Simulation summary

Crystal  Case  Functional  Remark  Ga 2p3/2 binding energy (referenced to the vacuum level of the adsorbate-free surface, calibrated to one measured line) [eV]
hydroxylated m-HfO2(-111) slab with 2.3 singly coordinated and 2.3 bridge-bonded OH groups per nm² of surface  Ga atom (in C4H10Ga; bonded to 2 C, and to 2 O of the surface) of the adsorbed product of the step O-H* + GaEt3 → O-GaEt2* + C2H6, coverage 0.76 × 10¹⁴ cm⁻²  HSE06 ΔSCF on r2SCAN+rVV10 geometries  its lab check passed, but had no case like this; its calibration, in a metal, may not carry over; the product may have lower forms  1121.81